Simulation summary

Calculations on Ga5As4Sb (I-4m2, no. 119) with PET-MAD-S 1.6 (machine-learned potential) yield an arithmetic mean of the Voigt and Reuss shear moduli of 38.59 GPa, an E_Hill of 95.35 GPa, a second-order elastic constant C11 of 118.2 GPa, a second-order elastic constant C12 of 20.31 GPa, a second-order elastic constant C13 of 41.88 GPa and a second-order elastic constant C33 of 95.76 GPa.

With PBEsol, we obtain for SrCdWMoO8 (I-4) a second-order elastic constant C33 of 116.9 GPa, a second-order elastic constant C44 of 16.56 GPa, a polycrystalline Poisson's ratio ν (Hill average) of 0.372, an aggregate compressional wave velocity VP of 4.273 km/s, a polycrystalline transverse sound velocity of 1.928 km/s and a Debye temperature from elastic constants of 273.3 K.